GeO (Pca21); r2SCAN+rVV10; C11 65.5 GPa; C12 4.3 GPa; C13 -2.9 GPa; C22 33.1 GPa; C23 12.4 GPa; C33 107 GPa
Bi2NiScO6 (Pc, No. 7); r2SCAN+U; C11 222 GPa; C12 95.7 GPa; C13 95.5 GPa; C22 230 GPa; C23 103 GPa; C33 217 GPa
AuN2Te (P-1); r2SCAN+rVV10; C45 0.8 GPa; C46 -0.6 GPa; C56 -0.8 GPa
YMn2GaC (Cmcm, No. 63); r2SCAN; C44 61.7 GPa; C55 86.2 GPa; C66 63.6 GPa
TiTa5Nb4 (C2/m, No. 12); r2SCAN; C11 242 GPa; C12 155 GPa; C13 146 GPa; C22 249 GPa; C23 148 GPa; C33 248 GPa
C10H6O4N4 (Fmmm); r2SCAN+rVV10; C11 29.6 GPa; C12 1.4 GPa; C13 4.9 GPa; C22 49.4 GPa; C23 44.5 GPa; C33 247 GPa
ScPt6Sb (P4/mmm, No. 123); r2SCAN; C11 283 GPa; C12 187 GPa; C13 178 GPa; C33 273 GPa; C44 71.9 GPa; C66 82.8 GPa
HfZrInC (P-6m2, No. 187); r2SCAN; C11 279 GPa; C12 67.1 GPa; C13 64.1 GPa; C33 247 GPa; C44 84.3 GPa